Simulation summary

[PBEsol] arsenic, sheet, uniaxial ΔL/L0 = +2% along the in-plane direction orthogonal to a shortest lattice vector: mean electron effective mass = 0.39 electron masses
[r2SCAN] SnGeC2 in Cm, monoclinic, (001) in-plane biaxial strain of -0.5%: lattice constant a = 5.852 Å, lattice constant b = 10.13 Å, lattice constant c = 5.569 Å, density = 6.499 g/cm³, mean distance to the nearest neighbour = 2.022 Å, shortest distance from Ge to its first shell of neighbours = 1.951 Å
[RPBE] Ba2LaNbO6 in C2/m, monoclinic, (001) in-plane biaxial strain of -2%: theoretical band gap = 3.1 eV
[PBE] Mg2AsBr in R3m, at 8 GPa: lattice constant a = 4.264 Å, lattice constant c = 18.11 Å, density = 3.554 g/cm³, mean distance to the nearest neighbour = 2.487 Å, shortest distance from Mg to its first shell of neighbours = 2.431 Å, longest distance from Mg to its first shell of neighbours = 2.462 Å
[RPBE] 4H-carborundum, (0001) in-plane biaxial strain of +1.5%: theoretical smallest direct gap = 3.357 eV [experiment: unstrained SiC (3C, F-43m): smallest direct gap = 5.8 eV (X5v-X1c critical point transition, assigned with band calculation, reflectivity)]
[PBEsol] SnHfSi2O8 in P3m1, trigonal: mean electron effective mass = 1.08 electron masses
[PBEsol] In2MnPbTe4 in I-42m, tetragonal: volume = 28 Å³ per atom
[LDA] tetragonal tin(II) oxide, (001) in-plane biaxial strain of -0.8%: density of states within about 0.2 eV of the Fermi level = 0.048 states/eV per atom